First-principles data

Crystal  Space group  Theory  Result
orthorhombic Cd2TeSe  Cmmm  HSE  calculated smallest direct gap 1.52 eV; calculated band gap including spin-orbit coupling 1.32 eV; ρ 5.31 g/cc; energy relative to the most stable decomposition products 44 meV per atom
monoclinic Mo2Nb7SrNS17  Cm  r²SCAN  net magnetization 0.00 μB/atom